[HSE06-D3(BJ)//r2SCAN+rVV10] clean In0.5Ga0.5As(110), etch step *GaCl + HCl(g) → *GaCl-Cl + H (on 1 As), where Cl is shared with In (HCl splitting its H-Cl bond; once the site has reacted with 1 HCl), supercell cross-section 1.46 nm² (remark: not checked against measurements; a barrierless path may exist; the alloy is an ordered stand-in; the molecule first splits at other atoms): activation energy relative to an intermediate = 0.56 eV, transition-state energy minus the sum of the isolated reactant energies = -0.38 eV, Ea,rev (from an intermediate) = 0.51 eV